{"compound": "beta-Ga2O3", "system": "neutral V_O defect", "method": "r2SCAN meta-GGA", "change of the net moment by a vacancy [μB]": 0.00}
{"compound": "WRu7", "space_group": "P-6m2", "system": "neutral W vacancy", "method": "r2SCAN meta-GGA", "change of the net moment by a vacancy [μB]": 0.00}
{"compound": "Cd3Te2S", "space_group": "Imm2, No. 44", "system": "neutral V_S defect", "method": "r2SCAN+rVV10", "change of the net moment by a vacancy [μB]": 0.00}
{"compound": "CaRhSn2", "space_group": "Cmcm, No. 63", "system": "neutral V_Ca defect", "method": "r2SCAN meta-GGA", "change of the net moment by a vacancy [μB]": 0.00}
{"compound": "Sc2GaS", "space_group": "Cmcm, No. 63", "system": "neutral V_Ga defect", "method": "r2SCAN meta-GGA", "change of the net moment by a vacancy [μB]": 0.00}
{"compound": "KVN2", "space_group": "Pbca, No. 61", "system": "neutral v_N defect", "method": "r2SCAN meta-GGA", "change of the net moment by a vacancy [μB]": 0.00}
{"compound": "Ba4SiAs4", "space_group": "P-43n, No. 218", "system": "neutral V_Si defect", "method": "r2SCAN+rVV10", "change of the net moment by a vacancy [μB]": 0.00}
{"compound": "InRuO4", "space_group": "P21/c", "system": "neutral O vacancy", "method": "r2SCAN meta-GGA", "change of the net moment by a vacancy [μB]": 1.9}
{"compound": "La2InN", "space_group": "Cmcm, No. 63", "system": "neutral V_In defect", "method": "r2SCAN meta-GGA", "change of the net moment by a vacancy [μB]": 0.00}
{"compound": "Cd2GeSe4", "space_group": "I-4, No. 82", "system": "neutral V_Se defect", "method": "r2SCAN+rVV10", "change of the net moment by a vacancy [μB]": 0.00}
{"compound": "wurtzite AlN", "system": "neutral V_N defect", "method": "r2SCAN meta-GGA", "change of the net moment by a vacancy [μB]": 1}
{"compound": "ErFeIr", "space_group": "Imma, No. 74", "system": "neutral V_Fe defect", "method": "r2SCAN meta-GGA", "remark": "4f moments left out", "change of the net moment by a vacancy [μB]": -2.64}
{"compound": "Fe2Si", "space_group": "P-3m1, No. 164", "system": "neutral V_Fe defect", "method": "r2SCAN meta-GGA", "change of the net moment by a vacancy [μB]": 0.00}
{"compound": "Pr2W2O9", "space_group": "P21/c, No. 14", "system": "neutral V_O defect", "method": "HSE06 hybrid DFT", "remark": "4f moments left out", "change of the net moment by a vacancy [μB]": 0.00}
{"compound": "Ga8SbAs7", "space_group": "F-43m, No. 216", "system": "neutral V_Ga defect", "method": "r2SCAN meta-GGA", "change of the net moment by a vacancy [μB]": 0.00}
{"compound": "Cu2CdSnTe2S2", "space_group": "C2, No. 5", "system": "neutral V_Cu defect", "method": "r2SCAN+rVV10", "change of the net moment by a vacancy [μB]": 0.00}
{"compound": "Pb3CuGe5O14", "space_group": "C2/c, No. 15", "system": "neutral V_O defect", "method": "r2SCAN meta-GGA", "change of the net moment by a vacancy [μB]": 0.00}
{"compound": "TaMnPt2", "space_group": "P4/mmm, No. 123", "system": "neutral V_Mn defect", "method": "r2SCAN meta-GGA", "change of the net moment by a vacancy [μB]": 4.75}
{"compound": "Mg2Ni2Ta2O9", "space_group": "P-3c1, No. 165", "system": "neutral V_Ni defect", "method": "r2SCAN+U", "change of the net moment by a vacancy [μB]": 0.00}
{"compound": "Sc2ThN3", "space_group": "P-3m1, No. 164", "system": "neutral V_N defect", "method": "r2SCAN meta-GGA", "change of the net moment by a vacancy [μB]": 0.00}
{"compound": "olivine-type NaErGeO4", "system": "neutral V_O defect", "method": "HSE06 hybrid DFT", "remark": "4f moments left out", "change of the net moment by a vacancy [μB]": 0.00}
{"compound": "ZrRh2Cd", "space_group": "Fm-3m, No. 225", "system": "neutral V_Rh defect", "method": "r2SCAN meta-GGA", "change of the net moment by a vacancy [μB]": 0.00}
{"compound": "HoTiO3Cl", "space_group": "C2/m", "system": "neutral O vacancy", "method": "r2SCAN meta-GGA", "remark": "4f moments left out", "change of the net moment by a vacancy [μB]": 0.00}
{"compound": "Lu2MnZrO6", "space_group": "P21/c", "system": "neutral O vacancy", "method": "r2SCAN+U", "change of the net moment by a vacancy [μB]": 0.00}
{"compound": "Pr2MgIr2", "space_group": "Immm", "system": "neutral Pr vacancy", "method": "r2SCAN meta-GGA", "remark": "4f moments left out", "change of the net moment by a vacancy [μB]": 0.00}
{"compound": "Li3NbS4", "space_group": "P-43m, No. 215", "system": "neutral V_S defect", "method": "r2SCAN meta-GGA", "change of the net moment by a vacancy [μB]": 0.00}
{"compound": "Pb2IrO6", "space_group": "Pnnm, No. 58", "system": "neutral V_O defect", "method": "r2SCAN meta-GGA", "change of the net moment by a vacancy [μB]": 0.10}
{"compound": "Li3NbO4", "space_group": "I-43m, No. 217", "system": "neutral V_O defect", "method": "r2SCAN meta-GGA", "change of the net moment by a vacancy [μB]": 0.00}
{"compound": "Ca2TiWO6", "space_group": "P21/c, No. 14", "system": "neutral V_O defect", "method": "r2SCAN meta-GGA", "change of the net moment by a vacancy [μB]": 1.4}
{"compound": "ZrPdAl", "space_group": "Amm2, No. 38", "system": "neutral V_Al defect", "method": "r2SCAN meta-GGA", "change of the net moment by a vacancy [μB]": 0.37}
{"compound": "Ti4Ge3Si", "space_group": "P21/m", "system": "neutral Ti vacancy", "method": "r2SCAN meta-GGA", "change of the net moment by a vacancy [μB]": 0.00}
{"compound": "Zr5C3N2", "space_group": "R-3m", "system": "neutral N vacancy", "method": "r2SCAN meta-GGA", "change of the net moment by a vacancy [μB]": 0.00}